Computed values

With transition-state theory on r2SCAN+rVV10 (no better than guessing on published processes), we obtain for the initial uptake of tricarbonyl(2,3-dimethylbutadiene)ruthenium with no inhibitor on bare cubic TaN(100), distorted versus methylated amorphous SiO2 (a model of SiOCH), with 2.8 Si-CH3 and 1.4 OH per nm² (at 10 Pa precursor) (remark: this method missed its lab check on sticking probabilities; first steps on ideal surfaces, not a film's selectivity; one patch of a glass that a learned potential made; the limits are for a further step that takes 1 s or no time; the slab may have a lower form; this approach missed its lab check on selectivity; uptake on SiOCH may be too low; uptake on TaN(100) may be too high) a lower end of the estimated range of log10 of the TaN(100) versus SiOCH uptake-rate ratio at 250 °C of 12.0, a lower end of the estimated range of log10 of the TaN(100) versus SiOCH uptake-rate ratio at 350 °C of 11.1, an upper limit of log10 of the uptake rate on TaN(100) over that on SiOCH at 250 °C of 13.6 and an upper limit of log10 of the uptake rate on TaN(100) over that on SiOCH at 350 °C of 13.7.